Task: estimate the r2SCAN+U result for Rb3MoF7 (Cm).
Answer: n-type DOS effective mass 11 m₀, effective density of states in the conduction band at room temperature 9.3e+20 per cm³, separation between the lowest conduction band and the next one of the same spin 0.04 eV, E_CBM(opposite spin) − E_CBM 0.38 eV, valence-band density-of-states effective mass 27 m₀ and effective density of states in the valence band at room temperature 3.4e+21 per cm³